Calculated properties

| Crystal | System | Method | Remark | Result |
|---|---|---|---|---|
| dissociation of adsorbed MoOCl4 into adsorbed MoCl4 and O on NH-precovered Mo(110) (5.3 NH per nm²) | slab area 1.12 × 10⁻¹⁴ cm² per cell | RPBE//rev-vdW-DF2 | the layer rearranges into a higher form than its reference, and a lower one may exist | energy of the transition state relative to the gas-phase reactant -3.13 eV; energy of the transition state less that on the clean surface, both relative to the gas 0.64 eV |
| dissociation of adsorbed CH3CH2I into adsorbed CH2CH2I and H on CH3-precovered Ru(0001) (5.9 CH3 per nm²) | slab area 1.02 × 10⁻¹⁴ cm² per cell | optB88-vdW//rev-vdW-DF2 | the same calculation in rev-vdW-DF2 missed its lab check on clean surfaces' barriers; any barrier to entering the layer is left out; the saddle is mainly another motion than the bond's breaking; further bonds break past the saddle; the top lies below the separated reactants or products | energy of the transition state relative to the gas-phase reactant -1.05 eV |
| Rh(111): cyclo[CH2CH2CH2CH2CH2CH2CH2CH2]* → cyclo[CH2CH2CH2CH2CH2CH2CH2CH]* + H* | - | RPBE//rev-vdW-DF2 | - | energy of the transition state relative to the gas-phase reactant 1.42 eV |
| conversion of one adsorbed N2H4 to 2 adsorbed NH2 species on the iridium (111) surface precovered by NH at an areal density of 3.9 per nm² | slab area 1.03 × 10⁻¹⁴ cm² per cell | RPBE//rev-vdW-DF2 | the layer has a lower arrangement that the search missed; the search may have missed a lower arrangement of the layer; any barrier to entering the layer is left out | energy of the transition state relative to the gas-phase reactant 0.15 eV |
| MoO2Cl2* → MoOCl2* + O* on Cl-precovered, Si-terminated tetragonal MoSi2(112) (8.1 Cl/nm²) | slab area 1.24 × 10⁻¹⁴ cm² per cell | RPBE//rev-vdW-DF2 | the layer has a lower arrangement that the search missed; the surface itself rearranges; the layer rearranges into a higher form than its reference, and a lower one may exist; may include a further rebuilding of the surface | energy of the transition state relative to the gas-phase reactant 2.08 eV; energy of the transition state less that on the clean surface, both relative to the gas 2.96 eV |